a free-standing (101) film of 6 cation layers cut from tetragonal (P42/nmc) HfO2 (indexed on a 3.6 × 3.6 × 5.2 Å cell, 1×2 cell, bare, doped with 2 Y for Hf and 1 O vacancy per 89 Å² cell, dopants in the outermost cation layer) was studied in LDA on r2SCAN+rVV10 geometries (remark: not checked against measurements; the doped film is only metastable), where its solution energy relative to bixbyite Y2O3 and monoclinic HfO2 equals -0.853 eV per Y and its dopant-induced shift in the vacuum-level step ΔE_vac (dopant side minus far side) equals -0.15 eV.